Simulation summary

gaseous BCl2(OEt); PBE0-D3(BJ); shortest B-Cl distance, centre to ligand 1.753 Å; longest B–Cl distance from central atom to ligand 1.765 Å; r(B-O) between the central atom and the ligand 1.330 Å; central B atomic charge from intrinsic atomic orbitals 0.34 e; Bader charge of the central B atom 2.18 e
gaseous BCl3(SMe2)⁻, doublet, in loosely held pieces, anion of: trichloro(dimethyl sulfide)boron; ωB97X-D3(BJ); closest B-Cl distance 1.860 Å; B-S internuclear distance 1.891 Å
gaseous BCl3(NH3)⁻, doublet, in loosely held pieces, anion of: amminetrichloroboron; ωB97X-D3(BJ) (remark: the ion is at best metastable); closest B-Cl distance 1.848 Å; B-N internuclear distance 3.702 Å
gaseous BCl2(OiPr)⁺, doublet, cation of: dichloro(isopropoxy)borane; ωB97X-D3(BJ); minimum center–ligand bond length r(B–Cl) 1.703 Å; longest B–Cl distance from the central atom to a ligand 1.725 Å; B-O internuclear distance 1.432 Å; chlorine–boron–chlorine angle 125 °; smallest ∠(Cl–B–O) 115 °; largest Cl–B–O bond angle 120 °